First-principles data

Within DFT-HSE06, a (110) slab of Pd5Sc4Ca (roughly 9 angstroms thick, using the ordered phase's crystallographic axes) is found to have a work function of 3.4 eV.
Within r2SCAN+rVV10, the point defect Cl_F (site 3 of 4) in CrF5 (Pbcm, no. 57) (sublattice concentration 1/20) is found to have a net spin moment of the cell of 4 μB and a largest spin moment on one atom of 1.007 μB.
Pd6NbTa (P-6m2, no. 187) was studied in DFT-r2SCAN, where its density of states within about 0.4 eV of the Fermi level equals 0.479 states/eV per atom, its shear modulus (Hill average) equals 89.06 GPa, its Young's modulus (Hill average) equals 235.4 GPa, its energy of mixing from NbPd3 and TaPd3 in the P63/mmc structure equals -0.918 meV/atom, its Poisson's ratio (Hill average) equals 0.322 and its longitudinal speed of sound in a polycrystal equals 5.225 km/s.
Within DFT-r2SCAN, the point defect Cd_Y (site 1 of 2) in hexagonal GaYO3 (P63cm, no. 185) (sublattice concentration 1/6) is found to have a lattice constant a of 6.029 Å, a lattice constant c of 11.69 Å, a mean distance from the doped site to its 7 nearest neighbours of 2.328 Å and a change in volume per atom of -0.185 %.
Within DFT-PBEsol, SnSrBaTe3 (C2, no. 5) is found to have a volume of 37 Å³ per atom.
The point defect Al_Rh^0 in AlCuRh2 (P4/mmm, no. 123) (cell size N_atoms = 32) was studied in BEEF-vdW, where its density of states within about 0.4 eV of the Fermi level equals 0.692 states/eV per atom.
CaZnPH (R-3m) was studied in DFT-r2SCAN, where its lattice constant a equals 4.008 Å and its lattice constant c equals 28.68 Å.
The point defect C_B in Ti4BN2 (Cmcm, no. 63) (sublattice concentration 1/6) was studied in DFT-r2SCAN, where its density of states within about 0.4 eV of the Fermi level equals 0.415 states/eV per atom.